Calculated properties

| Crystal | Space group | System | Functional | Remark | Result |
|---|---|---|---|---|---|
| Co7NiCu4 | No. 156 | - | MACE-MPA-0 (machine-learned potential) | - | elastic modulus C44 54.98 GPa; Poisson's ratio from the Hill-averaged bulk and shear moduli 0.316 |
| Ba2PbF6 | Immm | (001) surface, 6.4 Å film | PBEsol+D3(BJ) | - | IP 5.27 eV |
| Rb2VAs2 | No. 72 | Nb incorporated on the vanadium sublattice (Nb_V), 1/6 substitution | PBEsol | doubtful: it relaxed to a cell whose proportions differ from the given one's by over 8% | calculated HOMO-LUMO energy gap ΔE_HL 0.000 eV |
| Pd2Ni6N (111) | No. 225 | d_slab = 12.7 Å | PBEsol | - | DOS within ~0.2 eV of E_F 1.373 states/eV per atom |